PET-OMat-S (machine-learned potential) gives tetragonal KSrAl₇Ge (space group No. 99) a softest optical mode frequency at q = 0 (negative if unstable) of 31.80 cm⁻¹. PET-OMat-S (machine-learned potential) predicts that In3GaP3Sb (space group Pmm2) has a softest optical mode frequency at q = 0 (negative if unstable) of 42.07 cm⁻¹. PBEsol predicts that PtTe2 (space group P-3m1) has a softest optical mode frequency at q = 0 (negative if unstable) of 108.4 cm⁻¹. PET-MAD-S 1.6 (machine-learned potential) predicts that trigonal ordered Ge₀.₂₅Si₀.₇₅ (space group No. 156) has a softest optical mode frequency at q = 0 (negative if unstable) of 102.2 cm⁻¹. PBEsol predicts that rhombohedral ordered LiTa₀.₅Nb₀.₅O₃ (space group No. 148) (-1.2% axial strain in the [0001] direction) has a softest optical mode frequency at q = 0 (negative if unstable) of -84.06 cm⁻¹, a one-third of the trace of the high-frequency dielectric tensor of 5.904, a directionally averaged long-wavelength refractive index of 2.430 and an optical anisotropy Δn (ne − no) of 0.091. PBE gives hexagonal AlSn (space group No. 187) (-4.5% axial strain in the [0001] direction) a softest optical mode frequency at q = 0 (negative if unstable) of 114.6 cm⁻¹. PET-OMat-S (machine-learned potential) predicts that Zn5HgSe5Te (space group P3m1) has a softest optical mode frequency at q = 0 (negative if unstable) of 23.27 cm⁻¹. PET-OMat-S (machine-learned potential) predicts that trigonal ordered Cd₀.₅Zn₀.₅Se₀.₂₅S₀.₂₅Te₀.₅ (space group No. 156) has a softest optical mode frequency at q = 0 (negative if unstable) of 27.16 cm⁻¹. MACE-MPA-0 (machine-learned potential) predicts that trigonal In₂GaAs₂Sb (space group No. 164) (ε_biax = -1.6% in the (0001) plane) has a softest optical mode frequency at q = 0 (negative if unstable) of 52.37 cm⁻¹. r2SCAN predicts that cubic MoPdSi (space group No. 216) has a softest optical mode frequency at q = 0 (negative if unstable) of 197.5 cm⁻¹. GFN1-xTB (tight binding) gives cubic gallium arsenide (+3% axial strain in the [110] direction) a softest optical mode frequency at q = 0 (negative if unstable) of 199.9 cm⁻¹. r²SCAN+D4 gives trigonal Be₂BiBr (space group No. 156) a softest optical mode frequency at q = 0 (negative if unstable) of -153.5 cm⁻¹.